Relaxed structures from a DFT study of an O vacancy near the interface of HfO2/SiO2 on Si(001) (model 2)

They can include metastable forms and reference structures, such as a clean host or a free molecule. Learned potentials proposed many of the starting structures, and made any amorphous part.

A reaction's end (H6Hf33O130Si122), relaxed in HSE06:
291
Lattice="10.8885 0 0 0 10.8885 0 -0.2638 -0.329 39.0348" pbc="T T T"
O 7.953 7.995 0.252
O 2.737 8.095 0.32
O 2.672 2.601 0.406
Si 1.651 6.917 0.643
Si 9.023 9.186 0.604
Si 7.368 1.64 0.682
Si 6.835 6.895 0.72
Si 1.583 1.446 0.767
Si 8.974 3.454 0.783
Si 3.759 3.733 0.841
Si 3.843 9.21 0.797
Si 10.775 8.039 1.789
Si 5.471 2.537 1.899
Si 10.777 2.545 2.006
Si 8.023 5.256 1.961
Si 2.623 5.332 2.111
Si 5.368 8.048 2.131
Si 2.668 10.751 2.087
Si 8.096 10.772 2.087
Si 9.46 6.655 3.253
Si 1.215 9.36 3.312
Si 4.093 1.226 3.359
Si 9.52 1.164 3.436
Si 6.692 3.933 3.372
Si 1.21 3.961 3.389
Si 6.699 9.453 3.447
Si 4.02 6.648 3.455
Si 2.665 2.596 4.683
Si 8.096 2.57 4.708
Si 10.761 5.33 4.731
Si 2.6 8.03 4.713
Si 8.112 8.022 4.679
Si 5.362 5.268 4.778
Si 10.839 10.695 4.779
Si 5.347 10.775 4.811
Si 1.324 1.214 6.068
Si 6.74 1.243 6.116
Si 3.984 3.933 6.122
Si 9.423 3.943 6.089
Si 1.261 6.671 6.091
Si 6.744 6.664 6.068
Si 3.96 9.385 6.102
Si 9.444 9.358 6.112
Si 10.825 2.574 7.412
Si 5.351 8.011 7.424
Si 5.377 2.594 7.476
Si 2.623 5.317 7.458
Si 8.073 5.307 7.454
Si 10.805 8.012 7.476
Si 8.081 10.743 7.456
Si 2.632 10.751 7.473
Si 4.01 1.22 8.807
Si 9.46 1.225 8.795
Si 1.264 3.944 8.801
Si 6.724 3.972 8.847
Si 9.435 6.649 8.821
Si 3.991 6.677 8.827
Si 1.269 9.386 8.837
Si 6.713 9.361 8.796
Si 2.65 2.6 10.14
Si 5.353 10.722 10.138
Si 8.144 2.624 10.171
Si 5.346 5.327 10.205
Si 10.784 5.288 10.174
Si 2.634 8.037 10.213
Si 8.071 8.003 10.174
Si 10.765 10.724 10.177
Si 1.262 1.235 11.445
Si 6.758 1.205 11.412
Si 3.98 3.954 11.546
Si 1.227 6.65 11.536
Si 9.476 3.976 11.626
Si 6.724 6.671 11.58
Si 9.416 9.34 11.565
Si 4.013 9.409 11.567
Si 2.581 -0.084 12.827
Si 5.426 2.541 12.762
Si 8.043 10.763 12.837
Si 0.024 2.575 12.902
Si 2.58 5.317 12.907
Si 5.394 8.063 12.942
Si 8.059 5.323 13
Si 10.754 7.959 12.961
Si 9.476 1.192 14.13
Si 3.976 1.315 14.11
Si 6.692 3.835 14.249
Si 3.965 6.692 14.22
Si 1.274 9.396 14.187
Si 6.696 9.518 14.322
Si 1.352 3.898 14.387
Si 9.364 6.682 14.477
Si 4.964 4.938 15.364
Si 8.292 2.619 15.529
Si 3.406 3.159 15.476
Si 2.834 8.291 15.538
Si 4.957 10.636 15.525
Si 10.63 10.578 15.485
Si 10.493 4.902 15.604
Si 8.282 8.488 15.716
H 1.101 6.222 15.84
O 9.312 3.822 15.924
O 3.963 9.406 15.892
O 9.516 9.503 16.057
H 0.362 0.354 16.664
H 5.312 5.247 16.779
O 7.978 1.837 16.924
O 5.149 0.483 16.974
O 3.822 2.754 17.038
O 2.214 7.822 16.961
O 0.091 5.014 17.24
O 7.533 8.334 17.183
Si 1.222 6.539 17.327
Si 4.678 1.711 17.926
H 10.512 4.559 17.95
O -0.024 7.335 18.047
O 2.193 5.642 18.322
Si 7.594 1.438 18.446
O 7.57 10.695 18.549
Si 7.58 9.087 18.621
O 6.094 2.079 18.665
O 4.027 7.316 19.022
O 3.589 1.435 19.118
O 4.14 9.884 19.332
O 8.896 8.547 19.409
O 8.685 2.016 19.497
Si 10.367 7.844 19.48
O 6.352 8.526 19.541
Si 3.095 6.109 19.567
Si 4.763 8.486 19.831
Si 3.639 0.254 20.185
O 4.146 5.049 20.171
O 0.592 8.711 20.197
O 9.983 6.542 20.444
O 10.494 3.754 20.492
O 6.751 5.742 20.702
Si 9.676 2.354 20.768
O 2.028 6.498 20.766
O 2.232 10.71 20.908
O -0.135 1.105 20.954
Si 5.388 5.04 21.212
O 4.605 0.609 21.41
O 4.206 8.321 21.362
O 5.576 3.501 21.631
Hf 8.251 6.692 21.556
Hf 1.969 8.429 21.626
Hf 0.247 5.218 21.767
O 6.999 10.44 21.799
Si 1.027 0.483 21.881
O 8.798 2.397 22.136
O 9.075 8.631 22.278
Si 5.641 0.144 22.518
O 6.79 7.868 22.563
O 0.688 9.946 22.631
O 9.176 5.43 22.669
O 5.043 5.682 22.729
Si 7.638 9.267 22.721
O 1.651 1.525 22.901
O 0.576 7.274 22.889
O -0.016 3.704 23.024
O 2.036 4.972 23.069
O 2.89 8.108 23.45
O 5.986 1.414 23.48
Hf 5.391 3.533 23.566
Hf 4.901 7.686 23.576
O 5.257 9.865 23.592
Hf 9.109 3.289 23.88
Hf 10.433 8.773 23.975
Hf 1.604 3.149 24.081
O 7.193 3.935 24.229
O 7.901 9.862 24.203
O 3.677 2.817 24.292
Hf 1.977 6.497 24.417
O 8.993 7.656 24.911
O 3.819 6.529 25.149
O 8.267 1.825 25.224
O -0.14 2.38 25.158
O 6.14 7.496 25.226
Hf 6.658 0.404 25.254
O 0.655 5.181 25.314
O 0.023 10.189 25.382
O 0.688 7.777 25.55
O 5.232 4.383 25.823
O 9.094 4.46 25.859
O 2.03 3.294 26.104
Hf 9.993 6.305 26.092
O 5.829 1.977 26.164
Hf 9.807 0.802 26.262
Hf 7.557 8.557 26.314
Hf 3.926 2.773 26.396
Hf 7.175 3.606 26.369
O 5.675 10.049 26.421
O 8.203 10.497 26.564
Hf 5.191 6.311 26.733
Hf 0.222 3.676 26.989
Hf 1.186 9.388 27.119
O 3.087 8.827 27.192
O 3.359 1.011 27.264
O 9.014 7.573 27.411
O 6.852 5.234 27.499
O 9.744 2.293 27.647
O 0.087 0.041 27.847
O 10.695 5.506 27.831
O 6.344 7.786 27.762
Hf 4.476 10.161 28.115
O 3.849 6.241 28.23
O 7.256 2.814 28.286
O 3.871 3.548 28.296
O 0.761 7.972 28.437
O 1.114 2.718 28.511
O 6.462 10.155 29.047
Hf 2.917 1.941 29.168
O 2.328 10.012 29.205
Hf 9.927 7.116 29.261
Hf 2.731 7.751 29.265
O 4.611 0.864 29.433
Hf 10.533 1.367 29.427
Hf 7.174 4.506 29.498
O 8.628 0.779 29.649
Hf 6.616 1.29 29.559
O 4.491 8.625 29.589
O 8.879 5.45 29.731
Hf 6.45 8.17 29.787
Hf 4.148 4.829 29.99
O 5.952 6.062 29.951
O 8.577 8.449 30.024
O 5.654 3.226 30.239
O 1.532 1.26 30.476
O 2.734 6.077 30.516
O 2.901 3.317 30.791
O 10.515 10.504 30.804
O 10.511 2.847 31.013
O -0.158 6.435 30.975
O 1.806 8.239 31.088
Hf 1.648 10.207 31.187
O 7.853 3.807 31.341
Hf 8.534 10.335 31.255
O 7.007 1.12 31.499
Hf 9.707 4.713 31.552
O 6.814 9.157 31.647
Hf 1.393 2.739 32.006
O 4.974 4.792 32.117
O 3.385 10.385 32.074
Hf 1.546 6.538 32.245
Hf 6.139 2.905 32.3
O 0.797 4.588 32.468
O 5.335 7.475 32.657
O 4.659 1.663 32.823
O 1.162 0.78 32.92
Si 6.195 8.769 33.112
Si 4.738 6.035 33.168
O 8.851 10.368 33.232
Si 4.209 0.185 33.262
O 9.022 5.356 33.272
O 3.166 6.22 33.357
O 0.585 7.594 33.606
O 5.366 10.023 33.708
O 6.528 3.337 34.178
O 7.402 8.46 34.157
Si 1.704 0.962 34.438
O 1.608 2.652 34.405
O 5.599 5.773 34.497
O 3.196 0.395 34.554
Si 8.55 9.554 34.603
Si 9.246 5.147 34.844
O 10.204 3.829 35.021
Si 0.033 7.649 35.103
Si 6.386 4.554 35.206
O 9.919 8.919 35.215
O 10.017 6.377 35.518
Si 0.811 3.584 35.553
O 0.806 0.422 35.656
O 7.876 4.973 35.669
O 1.629 4.922 35.81
O 7.916 10.395 35.855
O 1.316 7.551 36.129
O 5.495 4.291 36.527
Si 1.926 6.191 36.787
O 0.74 2.678 36.886
Si 0.263 1.133 37.02
O 3.543 6.196 36.981
O 9.554 1.062 37.116
Si 8.367 -0.023 37.33
Si 4.692 5.205 37.584
O 7.154 0.693 38.161
O 1.149 5.922 38.2
O 8.992 9.645 38.221
O 0.885 0.48 38.353
H 9.086 3.508 38.432
O 5.759 6.078 38.431
O 3.961 4.127 38.516
H 4.209 9.474 38.624

A reaction's end (H4Hf33O129Si122), relaxed in HSE06:
288
Lattice="10.8885 0 0 0 10.8885 0 -0.2638 -0.329 39.0348" pbc="T T T"
O 7.994 8.02 0.254
O 2.78 8.119 0.323
O 2.716 2.625 0.408
Si 9.062 9.212 0.605
Si 7.408 1.667 0.689
Si 1.691 6.944 0.65
Si 6.871 6.921 0.715
Si 1.622 1.475 0.774
Si 9.017 3.479 0.783
Si 3.886 9.236 0.795
Si 3.796 3.76 0.851
Si 10.819 8.07 1.792
Si 5.515 2.568 1.905
Si 10.822 2.578 2.012
Si 8.067 5.284 1.956
Si 2.665 5.361 2.12
Si 5.412 8.078 2.13
Si 2.714 10.779 2.087
Si 8.143 10.801 2.092
Si 9.505 6.683 3.25
Si 1.264 9.389 3.313
Si 9.569 1.194 3.44
Si 4.141 1.252 3.36
Si 1.256 3.991 3.397
Si 6.744 3.963 3.374
Si 6.746 9.479 3.448
Si 4.069 6.677 3.457
Si 2.717 2.626 4.684
Si 8.152 2.604 4.712
Si 10.811 5.365 4.733
Si 2.653 8.062 4.712
Si 8.164 8.052 4.678
Si 5.417 5.301 4.78
Si 0.005 10.727 4.781
Si 5.398 10.803 4.813
Si 1.383 1.244 6.071
Si 6.795 1.274 6.113
Si 4.042 3.961 6.12
Si 9.482 3.978 6.096
Si 1.316 6.704 6.089
Si 6.801 6.695 6.071
Si 4.012 9.412 6.106
Si 9.498 9.389 6.108
Si 0.002 2.608 7.416
Si 5.411 8.042 7.427
Si 5.438 2.625 7.475
Si 2.684 5.348 7.451
Si 8.134 5.345 7.459
Si -0.025 8.049 7.473
Si 2.692 10.783 7.478
Si 8.14 10.777 7.451
Si 4.08 1.248 8.808
Si 9.518 1.261 8.789
Si 1.341 3.974 8.803
Si 6.792 3.998 8.846
Si 4.057 6.696 8.824
Si 9.499 6.692 8.823
Si 1.322 9.424 8.839
Si 6.772 9.399 8.793
Si 2.736 2.631 10.145
Si 5.43 10.765 10.15
Si 8.211 2.654 10.175
Si -0.038 5.317 10.162
Si 5.417 5.345 10.206
Si 2.7 8.068 10.191
Si 8.135 8.057 10.173
Si 10.817 10.772 10.18
Si 6.838 1.245 11.442
Si 1.321 1.287 11.438
Si 1.301 6.681 11.507
Si 4.076 9.437 11.545
Si 4.091 3.95 11.57
Si 9.55 4.006 11.621
Si 6.801 6.701 11.558
Si 9.45 9.416 11.58
Si 2.644 -0.046 12.79
Si 8.1 -0.048 12.921
Si 0.102 2.628 12.917
Si 5.549 2.557 12.852
Si 2.667 5.332 12.855
Si -0.081 8.004 12.895
Si 5.471 8.092 12.905
Si 8.14 5.359 12.982
Si 4.041 1.285 14.126
Si 4.07 6.678 14.146
Si 1.313 9.434 14.113
Si 9.574 1.289 14.216
Si 6.856 3.891 14.333
Si 6.712 9.527 14.344
Si 1.454 3.965 14.372
Si 9.461 6.723 14.414
Si 5.042 4.949 15.362
Si 2.791 8.178 15.387
Si 3.478 3.16 15.454
Si 10.703 10.579 15.491
Si 10.705 5.091 15.634
Si 4.883 10.52 15.564
Si 8.535 2.795 15.683
Si 8.343 8.483 15.675
O 3.866 9.287 15.957
O 9.565 9.513 16.034
O 9.602 3.961 16.164
O 1.917 7.429 16.551
H 0.471 0.276 16.692
H 5.305 5.301 16.787
O 5.074 0.397 16.993
O 8.094 1.926 16.994
O 3.857 2.747 17.023
O 7.578 8.278 17.125
Si 0.981 6.314 17.279
Si 4.657 1.666 17.916
O 10.7 7.109 18.1
O 1.976 5.474 18.301
Si 7.596 1.391 18.446
O 7.542 10.636 18.473
O 6.087 2.016 18.625
Si 7.501 9.02 18.566
O 3.761 7.276 18.865
O 3.556 1.416 19.102
O 3.993 9.837 19.239
O 8.762 8.449 19.434
O 6.179 8.454 19.356
Si 2.934 6.02 19.494
Si 10.232 7.734 19.507
O 8.62 1.904 19.579
Si 4.59 8.408 19.676
Si 3.567 0.204 20.139
O 4.077 5.057 20.104
O 0.493 8.616 20.149
O 10.421 3.679 20.536
O 9.869 6.471 20.517
O 6.683 5.656 20.716
O 1.895 6.38 20.726
Si 9.614 2.28 20.82
O 2.162 10.664 20.868
O 10.695 1.041 21.005
Si 5.285 4.986 21.187
O 4.063 8.202 21.21
O 4.557 0.528 21.352
O 5.437 3.435 21.594
Hf 8.162 6.577 21.628
Hf 1.899 8.335 21.567
Hf 0.192 5.135 21.764
O 6.914 10.348 21.805
Si 0.993 0.413 21.888
O 8.736 2.331 22.191
O 8.996 8.574 22.325
Si 5.531 0.029 22.504
O 6.707 7.783 22.555
O 0.66 9.856 22.604
O 9.104 5.315 22.738
O 4.955 5.608 22.712
Si 7.544 9.186 22.737
O 1.628 1.429 22.928
O 0.5 7.187 22.881
O -0.045 3.615 23.022
O 1.995 4.893 23.072
O 2.813 7.991 23.376
O 5.88 1.289 23.492
Hf 5.327 3.458 23.535
O 5.047 9.711 23.47
Hf 4.823 7.618 23.575
Hf 9.072 3.286 23.892
Hf 10.413 8.708 23.954
Hf 1.567 3.073 24.082
O 7.118 3.869 24.21
O 7.686 9.777 24.233
O 3.636 2.759 24.305
Hf 1.915 6.424 24.404
O 8.946 7.639 24.904
O -0.164 2.355 25.184
O 3.741 6.516 25.169
O 6.074 7.46 25.22
Hf 6.652 0.434 25.292
O 8.239 1.821 25.255
O 0.559 5.151 25.297
O -0.031 10.157 25.349
O 0.651 7.742 25.544
O 5.177 4.387 25.819
O 9.018 4.448 25.865
O 2 3.324 26.097
Hf 9.926 6.283 26.097
O 5.782 1.987 26.18
Hf 9.794 0.783 26.274
Hf 7.499 8.55 26.285
Hf 3.885 2.785 26.412
Hf 7.113 3.616 26.367
O 5.639 10.06 26.413
O 8.19 10.477 26.554
Hf 5.135 6.308 26.741
Hf 0.193 3.664 26.999
Hf 1.139 9.345 27.073
O 3.046 8.854 27.189
O 3.334 1.028 27.288
O 8.971 7.572 27.408
O 6.794 5.237 27.505
O 9.734 2.272 27.663
O 0.085 0.015 27.833
O 10.657 5.496 27.827
O 6.298 7.791 27.75
Hf 4.445 10.174 28.125
O 3.805 6.257 28.247
O 7.24 2.82 28.281
O 3.847 3.567 28.308
O 0.74 7.969 28.437
O 1.107 2.709 28.509
O 6.445 10.165 29.036
Hf 2.912 1.955 29.192
Hf 9.901 7.123 29.259
Hf 2.702 7.777 29.288
O 2.341 10.014 29.255
O 4.603 0.873 29.443
Hf 10.531 1.353 29.431
Hf 7.15 4.512 29.497
O 8.619 0.775 29.648
Hf 6.608 1.295 29.561
O 4.48 8.629 29.589
O 8.85 5.462 29.733
Hf 6.436 8.182 29.773
Hf 4.13 4.851 30.001
O 5.935 6.074 29.954
O 8.566 8.463 30.023
O 5.636 3.236 30.242
O 1.526 1.267 30.492
O 2.725 6.099 30.54
O 2.883 3.337 30.806
O 10.508 10.513 30.811
O 10.498 2.85 31.009
O -0.169 6.432 30.966
O 1.77 8.246 31.107
Hf 1.645 10.213 31.211
O 7.837 3.812 31.34
Hf 8.525 10.34 31.261
O 7 1.127 31.499
Hf 9.691 4.717 31.547
O 6.804 9.158 31.648
Hf 1.377 2.748 32.016
O 4.965 4.807 32.123
O 3.382 10.375 32.101
Hf 6.127 2.916 32.301
Hf 1.528 6.539 32.257
O 0.775 4.593 32.476
O 5.318 7.491 32.679
O 4.649 1.67 32.817
O 1.163 0.794 32.937
Si 6.191 8.78 33.119
Si 4.725 6.047 33.178
O 8.848 10.378 33.237
Si 4.211 0.194 33.273
O 9.021 5.36 33.274
O 3.151 6.223 33.368
O 0.575 7.606 33.613
O 5.377 10.042 33.718
O 6.52 3.343 34.179
O 7.401 8.472 34.164
O 1.616 2.67 34.415
Si 1.714 0.981 34.452
O 5.592 5.78 34.502
O 3.205 0.414 34.569
Si 8.549 9.566 34.61
Si 9.249 5.157 34.847
O 10.213 3.844 35.032
Si 0.031 7.662 35.112
Si 6.386 4.563 35.207
O 9.917 8.933 35.224
O 10.014 6.39 35.524
Si 0.821 3.604 35.562
O 0.82 0.44 35.672
O 7.877 4.979 35.666
O 1.639 4.942 35.818
O 7.924 10.415 35.862
O 1.318 7.567 36.134
O 5.506 4.307 36.536
Si 1.943 6.212 36.791
O 0.755 2.701 36.897
Si 0.279 1.156 37.033
O 3.562 6.221 36.978
O 9.571 1.085 37.122
Si 8.386 -0.002 37.334
Si 4.714 5.237 37.587
O 7.177 0.714 38.17
O 1.179 5.946 38.211
O 9.021 9.669 38.221
O 0.906 0.508 38.367
H 9.132 3.531 38.433
O 5.789 6.113 38.424
O 3.987 4.169 38.532
H 4.25 9.498 38.62
